gaseous MgMe(OH) (name: hydroxo(methyl)magnesium) was studied in binary-encounter-Bethe (BEB) theory on G0W0 levels//ωB97X-D3(BJ) (remark: not checked against measurements), where its electron impact energy at maximum σ_ion equals 69 eV. Within r2SCAN+rVV10, the band of the Si-N stretch of NH2 bonded to Si (mixed with the antisymmetric Si-N stretch of NH bonded to two Si; 3 modes per cell) at the reacting site after the step N-H* + N-Hf(NH2)3* → (N)2Hf(NH2)2* + NH3 (earlier: HfCl4 binds at N-H and loses Cl as HCl, then NH3 replaces the grafted group's Cl with NH2, releasing HCl (three times)) on (0001) face of beta-Si3N4 carrying 6.0 NH2 sites and 6.0 NH sites per nm² (1.5 nm² cell) (remark: not checked against measurements; the product may have lower forms; less sure, as it couples to atoms that were held) is found to have an IR intensity per cell from the dynamic dipole normal to the surface of 21 km/mol.